DFT results

| Crystal | Symmetry | Case | Functional | Remark | Net magnetic moment [μB/atom] |
|---|---|---|---|---|---|
| MgCoO3 | R-3, rhombohedral | (10-11) surface, film thickness 8.1 Å | r²SCAN+rVV10 | - | 0.40 |
| Ti3VO8 | C222 | - | HLE17 | - | 0.08 |
| Ba2NiB2O6 | C2/m | (010) surface, 7.9 Å film | AM05 | - | 0.18 |
| TaMoFe4 | P-3m1 | (10-10) surface, 4.0 Å film | r²SCAN | - | 1.51 |
| RuCo2Ag | P3m1 | (11-20) surface, 3.9 Å film | r²SCAN | - | 1.39 |
| MgNiN | P4/mmm, tetragonal | (110) surface, film thickness 8.8 Å | PBEsol | - | 0.03 |
| ZrFe4Ge2 | P4_2/mnm, tetragonal | - | PBEsol | - | 0.53 |
| CdI2-type vanadium(II) bromide | - | nanosheet, 2L | LAK | not the ground state | 1.00 |
| Mn3Si | R-3m | - | SOGGA11 | - | 1.22 |
| CoCu2Al2 | I4/mmm, tetragonal | - | r²SCAN | - | 0.37 |
| NpOs2Si2 | I4/mmm, tetragonal | - | r²SCAN-L | - | 0.68 |
| AgCoCl3 | Cmc2_1, orthorhombic | - | EV93 | not the ground state | 0.60 |
| Ir2YO6 | P-31m, trigonal | - | r²SCAN | - | 0.33 |
| LiAg3Ru2O6 | C2/m | (010) surface, 8.9 Å film | r²SCAN | - | 0.22 |
| EuCuGa3 | I4mm | (100) surface, 6.3 Å film | HSE06 | not the ground state | 1.41 |
| VRuCoGa | P4mm, tetragonal | (110) surface, film thickness 6.3 Å | r²SCAN | doubtful | 0.08 |